{"formula": "BaPt₄Ga₄", "sg": "P4₂/nmc, No. 137", "xc": "r2SCAN", "interband ε2 (3 eV)": 8.9, "interband ε2 (5 eV)": 6.2}
{"formula": "SrAu₂In₆", "sg": "P4/mmm, No. 123", "xc": "r2SCAN", "interband ε2 (0.5 eV)": 77, "interband ε2 (0.75 eV)": 92, "interband ε2 (1 eV)": 78, "interband ε2 (1.25 eV)": 55, "interband ε2 (1.5 eV)": 38, "interband ε2 (2 eV)": 19}
{"formula": "Ag₂SbS₃", "sg": "Imm2, No. 44", "xc": "r2SCAN+rVV10", "interband ε2 (0.5 eV)": 11, "interband ε2 (0.75 eV)": 17, "interband ε2 (1 eV)": 9.0, "interband ε2 (1.25 eV)": 5.7, "interband ε2 (1.5 eV)": 3.5, "interband ε2 (2 eV)": 2.2}
{"formula": "BaSc₂S₃", "sg": "P3̄m1, No. 164", "xc": "r2SCAN", "interband ε2 (0.5 eV)": 44, "interband ε2 (0.75 eV)": 11, "interband ε2 (1 eV)": 4.7, "interband ε2 (1.25 eV)": 3.1, "interband ε2 (1.5 eV)": 1.9, "interband ε2 (2 eV)": 1.4}
{"formula": "Ba2PdAu3Ge4", "sg": "P-4m2", "xc": "r2SCAN", "interband ε2 (3 eV)": 8.8, "interband ε2 (5 eV)": 7.1}
{"formula": "strontium nitride", "sg": "R3̄, No. 148", "xc": "r2SCAN", "interband ε2 (0.5 eV)": 2.3, "interband ε2 (0.75 eV)": 2.7, "interband ε2 (1 eV)": 2.7, "interband ε2 (1.25 eV)": 2.8, "interband ε2 (1.5 eV)": 3.3, "interband ε2 (2 eV)": 5.3}
{"formula": "KMo₃Se₃", "sg": "P6₃/m, No. 176", "xc": "r2SCAN", "interband ε2 (3 eV)": 14, "interband ε2 (5 eV)": 10}
{"formula": "La₈IrPt₃Te₄", "sg": "R3̄m, No. 166", "xc": "r2SCAN+rVV10", "interband ε2 (0.5 eV)": 33, "interband ε2 (0.75 eV)": 17, "interband ε2 (1 eV)": 15, "interband ε2 (1.25 eV)": 11, "interband ε2 (1.5 eV)": 8.4, "interband ε2 (2 eV)": 3.4}
{"formula": "RhBi2", "sg": "P-1", "xc": "r2SCAN+rVV10", "interband ε2 (3 eV)": 17, "interband ε2 (5 eV)": 8.8}
{"formula": "Pt₉CuIn₂", "sg": "P4/mmm, No. 123", "xc": "r2SCAN", "interband ε2 (0.5 eV)": 78, "interband ε2 (0.75 eV)": 46, "interband ε2 (1 eV)": 39, "interband ε2 (1.25 eV)": 31, "interband ε2 (1.5 eV)": 29, "interband ε2 (2 eV)": 28}
{"formula": "Y6PtZn5", "sg": "Cmmm", "xc": "r2SCAN", "interband ε2 (3 eV)": 12, "interband ε2 (5 eV)": 5.7}
{"formula": "AuIn₂Te₄", "sg": "P3m1, No. 156", "xc": "r2SCAN+rVV10", "interband ε2 (0.5 eV)": 12, "interband ε2 (0.75 eV)": 11, "interband ε2 (1 eV)": 9.8, "interband ε2 (1.25 eV)": 12, "interband ε2 (1.5 eV)": 11, "interband ε2 (2 eV)": 8.8}
{"formula": "TaIr₂", "sg": "C2/m, No. 12", "xc": "r2SCAN", "interband ε2 (0.5 eV)": 52, "interband ε2 (0.75 eV)": 40, "interband ε2 (1 eV)": 38, "interband ε2 (1.25 eV)": 30, "interband ε2 (1.5 eV)": 27, "interband ε2 (2 eV)": 30}
{"formula": "Hf₂AuC", "sg": "P6₃/mmc, No. 194", "xc": "r2SCAN", "interband ε2 (0.5 eV)": 34, "interband ε2 (0.75 eV)": 28, "interband ε2 (1 eV)": 33, "interband ε2 (1.25 eV)": 21, "interband ε2 (1.5 eV)": 20, "interband ε2 (2 eV)": 14}
{"formula": "Cu₆AuGe₂", "sg": "P6̄2m, No. 189", "xc": "r2SCAN", "interband ε2 (3 eV)": 9.6, "interband ε2 (5 eV)": 7.3}
{"formula": "Nb5Pd2", "sg": "I4/mmm", "xc": "r2SCAN", "interband ε2 (3 eV)": 23, "interband ε2 (5 eV)": 13}
{"formula": "PrCoGe₃", "sg": "I4mm, No. 107", "xc": "r2SCAN", "interband ε2 (0.5 eV)": 35, "interband ε2 (0.75 eV)": 41, "interband ε2 (1 eV)": 22, "interband ε2 (1.25 eV)": 33, "interband ε2 (1.5 eV)": 40, "interband ε2 (2 eV)": 28}
{"formula": "Ca₂IrInC", "sg": "P4/mmm, No. 123", "xc": "r2SCAN", "interband ε2 (0.5 eV)": 45, "interband ε2 (0.75 eV)": 41, "interband ε2 (1 eV)": 24, "interband ε2 (1.25 eV)": 20, "interband ε2 (1.5 eV)": 18, "interband ε2 (2 eV)": 16}
{"formula": "Pt₆AgZn", "sg": "P4/mmm, No. 123", "xc": "r2SCAN", "interband ε2 (0.5 eV)": 92, "interband ε2 (0.75 eV)": 75, "interband ε2 (1 eV)": 63, "interband ε2 (1.25 eV)": 29, "interband ε2 (1.5 eV)": 28, "interband ε2 (2 eV)": 21}
{"formula": "Ca₄GaSnN₂", "sg": "Amm2, No. 38", "xc": "r2SCAN", "interband ε2 (3 eV)": 11, "interband ε2 (5 eV)": 5.0}
{"formula": "Ba₂CaAg₃Sb₄", "sg": "P4̄m2, No. 115", "xc": "r2SCAN+rVV10", "interband ε2 (0.5 eV)": 1.5, "interband ε2 (0.75 eV)": 2.4, "interband ε2 (1 eV)": 2.9, "interband ε2 (1.25 eV)": 3.8, "interband ε2 (1.5 eV)": 5.0, "interband ε2 (2 eV)": 9.9}
{"formula": "Sr₃Ag₂Ga₇", "sg": "R3̄m, No. 166", "xc": "r2SCAN", "interband ε2 (3 eV)": 10, "interband ε2 (5 eV)": 5.1}
{"formula": "Mg₂NbRh₃", "sg": "P4/mmm, No. 123", "xc": "r2SCAN", "interband ε2 (3 eV)": 17, "interband ε2 (5 eV)": 9.1}
{"formula": "Ba₂Ge₂Bi", "sg": "Cmmm, No. 65", "xc": "r2SCAN+rVV10", "interband ε2 (3 eV)": 13, "interband ε2 (5 eV)": 6.4}
{"formula": "La2PdPt4Ga3", "sg": "P-4m2", "xc": "r2SCAN", "interband ε2 (3 eV)": 11, "interband ε2 (5 eV)": 8.4}
{"formula": "Hf3TaC2As2", "sg": "P3m1", "xc": "r2SCAN", "interband ε2 (0.5 eV)": 42, "interband ε2 (0.75 eV)": 23, "interband ε2 (1 eV)": 20, "interband ε2 (1.25 eV)": 22, "interband ε2 (1.5 eV)": 21, "interband ε2 (2 eV)": 17}
{"formula": "Mg₃Au₂Ge", "sg": "P4/mmm, No. 123", "xc": "r2SCAN", "interband ε2 (3 eV)": 4.2, "interband ε2 (5 eV)": 3.7}
{"formula": "Pt₉AuSn₂", "sg": "P4/mmm, No. 123", "xc": "r2SCAN", "interband ε2 (0.5 eV)": 52, "interband ε2 (0.75 eV)": 43, "interband ε2 (1 eV)": 28, "interband ε2 (1.25 eV)": 33, "interband ε2 (1.5 eV)": 45, "interband ε2 (2 eV)": 32}
{"formula": "Cu₄Zn₃Ga", "sg": "P4/mmm, No. 123", "xc": "r2SCAN", "interband ε2 (3 eV)": 14, "interband ε2 (5 eV)": 5.5}
{"formula": "Ti₂VMo", "sg": "F4̄3m, No. 216", "xc": "r2SCAN", "interband ε2 (0.5 eV)": 38, "interband ε2 (0.75 eV)": 21, "interband ε2 (1 eV)": 32, "interband ε2 (1.25 eV)": 32, "interband ε2 (1.5 eV)": 32, "interband ε2 (2 eV)": 21}
{"formula": "BaAu₂Si₂", "sg": "I4/mmm, No. 139", "xc": "r2SCAN", "interband ε2 (0.5 eV)": 29, "interband ε2 (0.75 eV)": 19, "interband ε2 (1 eV)": 14, "interband ε2 (1.25 eV)": 10, "interband ε2 (1.5 eV)": 12, "interband ε2 (2 eV)": 13}
{"formula": "Mg₂Pt₃Sn₂", "sg": "R3m, No. 160", "xc": "r2SCAN", "interband ε2 (3 eV)": 10, "interband ε2 (5 eV)": 6.7}